Computed values

## TaCu3 in Fm-3m, #225
r²SCAN+SOC results
E_form: 0.11 eV per atom

## CaAgGa3 in I-4m2, #119
r²SCAN+SOC results
E_form: -0.41 eV per atom

## YLuAl2O6 in P-3m1, #164
DFT (PBEsol) results
E_form: -3.30 eV per atom

## Ag2MgSnSe2Te2 in C2, #5
optPBE-vdW results
E_form: -0.39 eV per atom

## Hg2Zn5Se7 in I-4m2, #119
MACE-MPA-0+D3(BJ) (machine-learned potential) results
E_form: -0.54 eV per atom

## Sr3B2O6 in R-3c, #167
DFT (PBEsol) results
E_form: -2.95 eV per atom

## Li3MgGa4 in P-4m2, #115
PET-OMAD-S (machine-learned potential) results
E_form: -0.22 eV per atom

## HfNi4Zn in F-43m, #216
SOGGA results
E_form: -0.44 eV per atom

## LaAu5 in P6/mmm, #191
PET-OMat-S (machine-learned potential) results
E_form: -0.48 eV per atom

## Fe3Pb4 in C2/m, #12
DFT (r2SCAN) results
E_form: 0.34 eV per atom

## Ga2Al4AsBi5 in P3m1, #156
PET-OMAD-S (machine-learned potential) results
E_form: 0.04 eV per atom

## ordered Sn0.625Ge0.375O in P4mm, #99, ordering with P4mm symmetry, 50% of pairs unlike
rev-vdW-DF2 results
E_form: -1.35 eV per atom